Simulation summary

| Formula | Case | Method | Remark | Reactant adsorption energy before reaction (negative means binding) [eV] | Reaction energy relative to the separated reactants [eV] |
|---|---|---|---|---|---|
| amorphous SiO$_2$ surface with 4.1 OH nm⁻² | etch step (*O)3SiF + HF(g) → (*O)2SiF2 + *OH (HF breaking the Si-O back bond, with a neighbouring group of the surface as the proton's relay), at a site where one Si atom starts bonded to F at 1.58, O at 1.60, O at 1.61, O at 1.63 Å, 1.45 nm² cell | rev-vdW-DF2//r²SCAN+rVV10 | not checked against measurements; one patch of a glass that a learned potential made; one site of one small amorphous model; the reference surface relaxed to a lower form; the surface is metastable, as it has a lower form | -0.53 | -1.33 |